Relaxed structures from a DFT study of Y in place of Zn at the 180° domain wall on (21-30) in wurtzite ZnO

They can include metastable forms and reference structures, such as a clean host or a free molecule. Learned potentials proposed many of the starting structures, and made any amorphous part.

The defect with the wall at one place (O108YZn107, charge +1), relaxed in r2SCAN+rVV10:
216
Lattice="10.3901 0 0 0 8.5351 0 -0.0003 3.0373 28.6637" pbc="T T T"
O 2.879 0.244 0.393
O 8.072 0.242 0.391
Zn 4.906 0.252 0.399
Zn 10.099 0.251 0.397
O 0.281 2.059 0.75
Zn 2.308 2.049 0.756
Zn 7.503 2.049 0.756
O 5.476 2.061 0.753
O 2.88 5.738 1.462
Zn 4.904 5.738 1.472
O 8.071 5.736 1.462
Zn 10.096 5.739 1.467
O 0.302 7.559 1.791
Zn 2.275 7.557 1.779
O 5.498 7.561 1.795
Zn 7.47 7.556 1.78
O 2.899 2.685 2.502
Zn 4.869 2.684 2.491
O 8.092 2.684 2.504
Zn 10.062 2.683 2.485
O 0.302 4.505 2.846
Zn 2.273 4.511 2.837
Zn 7.466 4.511 2.841
O 5.496 4.506 2.857
Zn 4.864 8.174 3.548
Zn 10.058 8.172 3.542
O 2.895 8.172 3.55
O 8.089 8.171 3.554
O 0.298 1.46 3.897
Zn 2.267 1.46 3.895
O 5.493 1.463 3.908
Zn 7.461 1.46 3.899
O 2.895 5.124 4.606
Zn 4.863 5.123 4.604
O 8.087 5.121 4.614
Zn 10.055 5.123 4.588
Zn 2.267 6.95 4.941
Zn 7.462 6.95 4.947
O 0.295 6.947 4.951
O 5.491 6.95 4.959
Zn 10.055 2.067 5.64
O 2.892 2.072 5.662
Zn 4.862 2.071 5.653
O 8.085 2.072 5.669
O 0.295 3.894 5.989
Zn 2.265 3.899 5.989
O 5.487 3.899 6.016
Zn 7.455 3.9 6.001
O 2.888 7.561 6.714
Zn 4.858 7.561 6.704
O 8.082 7.559 6.723
Zn 10.052 7.556 6.695
Zn 2.261 0.852 7.05
O 0.29 0.846 7.055
O 5.483 0.853 7.076
Zn 7.453 0.851 7.057
Zn 10.04 4.514 7.714
O 2.887 4.514 7.759
Zn 4.856 4.514 7.756
O 8.072 4.513 7.779
O 0.284 6.328 8.113
Zn 2.256 6.337 8.097
O 5.476 6.342 8.129
Zn 7.445 6.341 8.111
O 2.874 1.466 8.829
Zn 4.845 1.465 8.815
O 8.073 1.462 8.837
Zn 10.043 1.456 8.789
O 0.277 3.291 9.128
Zn 2.248 3.296 9.137
O 5.472 3.292 9.184
Zn 7.439 3.288 9.159
Zn 10.033 6.928 9.847
O 2.867 6.944 9.876
O 8.065 6.946 9.894
Zn 4.838 6.954 9.867
O 0.274 8.751 10.197
Zn 2.247 8.769 10.204
O 5.464 8.782 10.242
Zn 7.43 8.773 10.215
Zn 10.011 3.931 10.825
O 2.866 3.931 10.908
Zn 4.836 3.927 10.909
O 8.047 3.895 10.956
O 0.245 5.732 11.32
Zn 2.225 5.745 11.275
O 5.464 5.743 11.298
Zn 7.431 5.734 11.286
Zn 10.002 9.358 11.905
O 2.866 9.367 11.987
Zn 4.837 9.373 11.99
O 8.038 9.402 12.003
O 0.308 2.65 12.175
Zn 2.303 2.664 12.25
Zn 7.337 2.677 12.311
O 5.378 2.7 12.368
O 2.856 6.371 13.033
Zn 4.827 6.366 13.032
Zn 10.014 6.455 13.03
O 8.05 6.325 13.071
Zn 2.219 8.192 13.407
O 5.465 8.178 13.418
Zn 7.429 8.165 13.401
O 0.243 8.265 13.42
O 2.679 3.301 14.111
Zn 4.725 3.305 14.118
O 7.974 3.286 14.108
Y 10.137 3.311 14.12
O 5.389 5.12 14.463
Zn 7.348 5.143 14.48
Zn 2.317 5.221 14.499
O 0.319 5.329 14.509
O 2.872 8.746 15.176
Zn 10.025 8.73 15.244
Zn 4.846 8.762 15.19
O 8.056 8.781 15.168
Zn 7.356 2.032 15.497
O 5.342 2.093 15.516
Zn 2.379 2.026 15.592
O 0.31 1.981 15.655
O 8.05 5.716 16.204
Zn 4.901 5.771 16.248
O 2.873 5.751 16.259
Zn 10.073 5.81 16.307
Zn 7.494 7.539 16.585
Zn 2.3 7.56 16.623
O 5.473 7.576 16.588
O 0.269 7.587 16.65
O 7.503 2.653 17.341
O 2.386 2.683 17.412
Zn 5.473 2.693 17.407
Zn 0.375 2.677 17.507
O 4.955 4.517 17.739
Zn 8.081 4.455 17.738
O 10.121 4.482 17.726
Zn 2.935 4.502 17.78
O 7.55 8.158 18.431
Zn 0.328 8.193 18.527
O 2.348 8.178 18.465
Zn 5.526 8.171 18.476
Zn 2.968 9.984 18.83
O 4.932 9.992 18.792
Zn 8.125 9.989 18.768
O 10.098 9.999 18.835
Zn 0.342 5.117 19.496
O 2.312 5.123 19.496
Zn 5.557 5.124 19.504
O 7.526 5.11 19.471
O 4.92 6.944 19.842
Zn 8.141 6.94 19.843
Zn 2.951 6.945 19.862
O 10.111 6.934 19.857
O 7.521 10.602 20.529
Zn 0.351 10.611 20.605
O 2.319 10.611 20.559
Zn 5.555 10.611 20.57
Zn 2.949 3.901 20.915
O 4.918 3.901 20.888
Zn 8.144 3.892 20.901
O 10.113 3.904 20.895
Zn 0.35 7.55 21.629
O 2.319 7.557 21.605
Zn 5.546 7.557 21.617
O 7.514 7.55 21.59
O 4.917 9.384 21.948
Zn 2.946 9.382 21.971
Zn 8.136 9.38 21.951
O 10.107 9.373 21.966
O 7.511 4.506 22.642
Zn 0.347 4.509 22.668
O 2.317 4.511 22.656
Zn 5.542 4.507 22.662
Zn 2.945 6.336 23.02
O 4.915 6.333 23.002
Zn 8.136 6.333 23.01
O 10.106 6.33 23.012
Zn 0.343 9.99 23.733
O 2.315 9.993 23.716
Zn 5.54 9.992 23.722
O 7.511 9.99 23.703
Zn 2.945 3.286 24.062
O 4.913 3.285 24.051
Zn 8.138 3.284 24.054
O 10.107 3.284 24.054
Zn 0.345 6.944 24.774
O 2.315 6.944 24.766
Zn 5.541 6.944 24.769
O 7.51 6.941 24.759
Zn 2.945 8.767 25.121
O 4.914 8.769 25.114
Zn 8.138 8.767 25.113
O 10.106 8.766 25.121
Zn 0.341 3.894 25.822
O 2.312 3.9 25.811
Zn 5.537 3.894 25.821
O 7.508 3.898 25.805
Zn 2.942 5.721 26.177
O 4.912 5.719 26.164
Zn 8.135 5.72 26.173
O 10.105 5.717 26.167
Zn 0.341 9.384 26.888
O 2.313 9.381 26.875
Zn 5.535 9.384 26.884
O 7.507 9.38 26.869
Zn 2.909 11.203 27.193
O 4.934 11.204 27.201
Zn 8.102 11.203 27.19
O 10.126 11.203 27.201
O 2.336 6.345 27.916
O 7.53 6.343 27.913
Zn 0.308 6.355 27.909
Zn 5.503 6.354 27.909
Zn 2.908 8.153 28.266
O 4.935 8.162 28.273
Zn 8.099 8.153 28.263
O 10.125 8.16 28.271

The defect with the wall at one place (O108YZn107, charge +1), relaxed in r2SCAN+rVV10:
216
Lattice="10.3901 0 0 0 8.5351 0 -0.0003 3.0373 28.6637" pbc="T T T"
O 2.878 0.245 0.392
O 8.071 0.244 0.393
Zn 4.905 0.253 0.399
Zn 10.098 0.253 0.398
O 0.28 2.061 0.749
Zn 2.307 2.05 0.754
O 5.474 2.062 0.751
Zn 7.501 2.051 0.755
O 2.878 5.739 1.461
Zn 4.902 5.74 1.472
O 8.07 5.738 1.464
Zn 10.095 5.741 1.468
O 0.302 7.561 1.791
Zn 2.274 7.558 1.778
O 5.496 7.562 1.795
Zn 7.468 7.558 1.781
O 2.898 2.687 2.499
Zn 4.867 2.686 2.489
O 8.091 2.687 2.502
Zn 10.061 2.686 2.483
O 0.301 4.506 2.847
Zn 2.272 4.512 2.837
Zn 7.465 4.512 2.842
O 5.495 4.508 2.857
O 2.894 8.174 3.549
Zn 4.862 8.176 3.548
Zn 10.056 8.174 3.542
O 8.088 8.174 3.554
O 0.297 1.462 3.895
Zn 2.266 1.462 3.892
O 5.491 1.465 3.905
Zn 7.46 1.463 3.897
O 2.894 5.126 4.605
Zn 4.862 5.125 4.604
O 8.085 5.123 4.614
Zn 10.054 5.125 4.588
Zn 2.266 6.952 4.939
Zn 7.46 6.953 4.947
O 0.294 6.949 4.95
O 5.489 6.952 4.958
Zn 10.054 2.07 5.637
O 2.891 2.075 5.659
Zn 4.861 2.074 5.65
O 8.084 2.075 5.667
O 0.294 3.896 5.99
Zn 2.264 3.901 5.988
O 5.486 3.901 6.016
Zn 7.454 3.902 6.001
O 2.887 7.563 6.713
Zn 4.857 7.563 6.703
O 8.081 7.561 6.723
Zn 10.051 7.559 6.694
Zn 2.26 0.854 7.046
O 0.289 0.849 7.052
O 5.482 0.855 7.072
Zn 7.451 0.854 7.055
Zn 10.039 4.516 7.714
O 2.886 4.516 7.758
Zn 4.855 4.515 7.756
O 8.071 4.515 7.779
O 0.283 6.331 8.112
Zn 2.255 6.339 8.095
O 5.475 6.343 8.127
Zn 7.443 6.343 8.111
O 2.874 1.469 8.823
Zn 4.845 1.468 8.81
O 8.072 1.466 8.834
Zn 10.041 1.461 8.785
O 0.276 3.294 9.129
Zn 2.247 3.298 9.137
O 5.472 3.295 9.183
Zn 7.439 3.292 9.162
Zn 10.032 6.93 9.845
O 2.867 6.944 9.875
O 8.064 6.949 9.894
Zn 4.838 6.953 9.867
O 0.274 8.754 10.192
Zn 2.246 8.771 10.197
O 5.463 8.783 10.235
Zn 7.43 8.777 10.212
Zn 10.009 3.934 10.826
O 2.865 3.931 10.908
Zn 4.835 3.928 10.91
O 8.045 3.897 10.96
O 0.243 5.736 11.319
Zn 2.224 5.746 11.273
O 5.463 5.744 11.299
Zn 7.43 5.738 11.288
Zn 10.001 9.361 11.898
O 2.865 9.369 11.978
Zn 4.835 9.373 11.981
O 8.038 9.407 11.998
O 0.306 2.653 12.178
Zn 2.304 2.666 12.255
Zn 7.335 2.68 12.321
O 5.376 2.697 12.367
O 2.853 6.369 13.035
Zn 4.827 6.361 13.038
Zn 10.014 6.451 13.035
O 8.047 6.334 13.075
Zn 2.22 8.193 13.397
O 5.463 8.179 13.409
Zn 7.428 8.178 13.401
O 0.242 8.268 13.414
O 2.681 3.292 14.116
Zn 4.724 3.297 14.118
O 7.968 3.287 14.115
Y 10.127 3.304 14.121
O 5.379 5.117 14.469
Zn 7.337 5.143 14.469
Zn 2.308 5.213 14.491
O 0.309 5.319 14.51
O 2.872 8.747 15.165
Zn 10.022 8.716 15.236
Zn 4.845 8.759 15.178
O 8.055 8.792 15.167
O 5.394 2.087 15.517
Zn 2.321 2.017 15.615
Zn 7.354 2.052 15.566
O 0.326 1.975 15.679
O 8.064 5.709 16.209
O 2.888 5.732 16.266
Zn 4.86 5.741 16.283
Zn 10.029 5.785 16.335
Zn 7.478 7.543 16.561
O 0.27 7.57 16.636
Zn 2.297 7.556 16.599
O 5.46 7.563 16.572
O 2.879 2.694 17.32
Zn 4.905 2.714 17.314
O 8.063 2.67 17.266
Zn 10.096 2.687 17.401
O 0.267 4.509 17.646
O 5.482 4.518 17.647
Zn 7.506 4.487 17.645
Zn 2.305 4.502 17.664
O 7.539 8.144 18.415
O 2.354 8.17 18.446
Zn 0.332 8.19 18.506
Zn 5.511 8.168 18.454
Zn 2.936 9.968 18.845
O 4.959 9.985 18.797
Zn 8.077 9.954 18.817
O 10.105 9.974 18.863
Zn 0.324 5.125 19.544
O 2.34 5.122 19.506
Zn 5.531 5.124 19.532
O 7.555 5.111 19.489
Zn 2.953 6.938 19.849
O 4.923 6.944 19.834
Zn 8.143 6.937 19.835
O 10.114 6.941 19.852
O 7.513 10.602 20.548
Zn 0.356 10.606 20.6
O 2.325 10.607 20.561
Zn 5.545 10.606 20.565
Zn 2.951 3.901 20.908
O 4.92 3.896 20.894
Zn 8.144 3.892 20.901
O 10.114 3.894 20.906
Zn 0.354 7.556 21.626
O 2.323 7.557 21.596
Zn 5.55 7.559 21.611
O 7.518 7.554 21.586
Zn 2.95 9.377 21.977
O 4.918 9.382 21.953
Zn 8.143 9.377 21.966
O 10.111 9.376 21.974
O 7.515 4.505 22.648
Zn 0.352 4.508 22.678
O 2.32 4.508 22.655
Zn 5.547 4.507 22.668
Zn 2.947 6.335 23.012
O 4.918 6.334 22.997
Zn 8.139 6.334 23.006
O 10.109 6.331 23.007
Zn 0.347 9.991 23.739
O 2.318 9.993 23.719
Zn 5.542 9.991 23.724
O 7.512 9.991 23.711
Zn 2.947 3.286 24.063
O 4.916 3.285 24.054
Zn 8.14 3.284 24.059
O 10.109 3.284 24.06
Zn 0.347 6.944 24.771
O 2.317 6.942 24.76
Zn 5.543 6.944 24.765
O 7.512 6.941 24.756
Zn 2.947 8.765 25.123
O 4.915 8.767 25.115
Zn 8.14 8.765 25.118
O 10.108 8.764 25.124
Zn 0.343 3.895 25.828
O 2.313 3.9 25.812
Zn 5.538 3.895 25.824
O 7.508 3.899 25.809
Zn 2.943 5.722 26.174
O 4.912 5.721 26.161
Zn 8.136 5.722 26.172
O 10.106 5.719 26.165
Zn 0.341 9.384 26.89
O 2.313 9.381 26.874
Zn 5.536 9.384 26.886
O 7.507 9.38 26.872
Zn 2.909 11.203 27.193
O 4.934 11.204 27.203
Zn 8.102 11.203 27.193
O 10.127 11.203 27.204
O 2.335 6.346 27.912
O 7.53 6.344 27.912
Zn 0.308 6.357 27.908
Zn 5.503 6.356 27.907
Zn 2.907 8.153 28.266
O 4.934 8.162 28.274
Zn 8.098 8.153 28.266
O 10.125 8.161 28.273
